Within r2SCAN on HSE06 geometries, the (V_Al + Ca_Al) complex in α-alumina (charge -3, spin 1/2, about C1 symmetry, nucleus: Ca with 6 O at 2.07 to 2.35 Å, part of the defect, 2.07 Å from the atom with the most spin) is found to have a quadrupole coupling eQVzz/h of ⁴³Ca of -3.96 MHz and a net spin on the atom (in its Voronoi cell) of 0.015 electrons.